{"compound": "V2In intermetallic", "space_group": "#139", "method": "TPSS", "D(E) averaged from about 0.2 eV below to about 0.2 eV above EF [states/eV per atom]": 0.716, "⟨vF⟩ [10⁵ m/s]": 3.417}
{"compound": "NbFe2Ni intermetallic", "space_group": "#123", "system": "pressurized to 2.5 GPa", "method": "PBEsol+SOC", "total magnetic moment per atom [μ_B/atom]": 0.7}
{"compound": "Zr4ZnSnC2 (zirconium zinc tin carbide)", "space_group": "#187", "method": "PBEsol", "V/N [A^3/atom]": 17}
{"compound": "InGa5Sb5As", "space_group": "#156", "method": "r²SCAN", "formation energy from the elements [eV atom⁻¹]": -0.2}
{"compound": "CdBe3S3Se", "space_group": "#25", "system": "under uniaxial strain of +1.5% in the [100] direction", "method": "HSE06", "computed E_gap [eV]": 3.6}
{"compound": "A15 Ta3Si", "method": "PET-MAD-S 1.6 (machine-learned potential)", "formation energy from the elements [eV atom⁻¹]": -0.3, "measured": "Ta3Si (P42/n): formation enthalpy = -37 kcal/mol, or -0.401 eV/atom (298 K)"}
{"compound": "RbTlO2 (rubidium thallium oxide)", "space_group": "#166", "system": "lattice fixed to that of RbLaO2", "method": "LAK", "computed E_gap [eV]": 0.7}
{"compound": "Cd5ZnSe3Te3", "space_group": "#156", "method": "Stillinger-Weber (force field)", "lowest zone-centre optic mode frequency (negative when imaginary) [1/cm]": 29.73}